Compound	Symmetry	Case	Functional	Electron work function [eV]
YPdNiIn	F-43m	(110) surface, 7.0 Å film	HSEsol+SOC	3.70
AuIn4Sb	R-3m, No. 166	(11-20) face, 9.2 Å thick film	r2SCAN	4.17